When AlGa3S6 in Cm is calculated with SevenNet-0 (machine-learned potential), the aggregate shear-wave velocity VS is 2.285 km/s and the θD from the mean sound velocity is 257.5 K.